Simulation summary

A film, in (110) orientation, of SrHg (≈8 Å thick, Sr → Ba substitution at the outermost Sr sites) was studied in DFT (PBE), where its electron work function equals 2.47 eV.
The (010) surface of orthorhombic Pt2GeSi (space group Pmc21) (18.3-Å-thick slab) was studied in DFT (PBE), where its electron work function equals 4.60 eV.
A neutral Cd vacancy (VCd) (next to 2 Cd and 6 Pt) in orthorhombic Sr2Pt5Cd5 (space group Amm2) (vs. pure elements, 36 atoms/cell) was studied in DFT (PBEsol), where its defect formation energy equals 1.06 eV.
Within DFT (PBE), the (001) surface of zabuyelite (Li2CO3) (space group C2/c) (5.8 Å film) is found to have an ionisation energy of 5.95 eV.
Within WC, the (11-20) surface of rhombohedral GeSiCSn (space group R3m) (5.6-Å-thick slab) is found to have an electron work function of 4.75 eV.
A neutral Hf vacancy in Hf2ZrTiO8 (space group I-42m) (24-atom cell) was studied in HSEsol, where its calculated largest gap near EF equals 4.841 eV and its calculated HOMO-LUMO energy gap ΔEHL equals 4.841 eV.
Within DFT (PBE), tetragonal CsRbSnBr4Cl2 (space group I-4m2) is found to have a volume of 36.5 Å³ per atom.
A Ge-on-Si substitution (GeSi) (site 3 of 4) in trigonal SnSi4C5 (space group P3m1) (1 out of 12) was studied in DFT (PBE) (remark: doubtful: it includes the strain energy of another functional's geometry), where its energy of substitution equals 1.14 eV.